Simulation summary

MACE-MPA-0 (machine-learned potential) predicts that TaMo3 [Cmcm] has an E_form of -0.1 eV atom⁻¹. HSE gives Sc2In2S [R-3m] a C33 of 156.6 GPa, a C44 of 19.98 GPa, a VRH Poisson's ratio of 0.315, a longitudinal sound velocity vl (polycrystalline) of 4.555 km s⁻¹, a shear sound speed (polycrystalline) of 2.367 km s⁻¹ and a Debye temperature from elastic wave velocities of 279.4 K. DFT-LDA predicts that S4SnTi [P3m1, #156] (-1% biaxial strain in the (0001) plane) has an atomic volume of 20 Å^3/atom. GW (G₀W₀@PBE) gives BGaNP [P3m1, #156] a theoretical electronic band gap of 1.5 eV. r²SCAN gives Ga4AlSb3As2 [Imm2] an E_form of -0.3 eV atom⁻¹. PET-OMat-S (machine-learned potential) gives ordered Ba1.5Sr0.5PbS4 [C2, #5] a bulk modulus B0 of 27 GPa. rev-vdW-DF2 gives Ag3Al2GaSe6 [P31m, #157] an E_form of -0.5 eV atom⁻¹. rev-vdW-DF2 gives S2Se4TiZr2 [C2/m, #12] (remark: doubtful: the gap is so narrow that the bands may be crossed or inverted) a theoretical electronic band gap of 0.1 eV. r²SCAN+rVV10 predicts that TaTiZn2 [P4/mmm, #123] has a magnetic moment per atom of 0.2 μB per atom. TPSS gives Ag6AsO8Sb [P23, #195] an E_form of -0.5 eV atom⁻¹. GGA-PBEsol predicts that Ga5AlNP5 [Cm] has a bulk modulus B0 of 91 GPa. r²SCAN gives In3AlP3As [Cm] an Al-site bond length averaged over the 4 nearest neighbours of 2.414 Å. GAM gives GePt3Y [P4mm, #99] an atomic volume of 20 Å^3/atom. GGA-PBEsol predicts that InIr3V2 [P4/mmm, #123] has a bulk modulus B0 of 249 GPa. DD-RSH-CAM predicts that Cd2HgSe3 [P-4m2, #115] has a theoretical electronic band gap of 1.1 eV. HSE gives BaHLiO [P4/nmm, #129] a theoretical electronic band gap of 3.3 eV.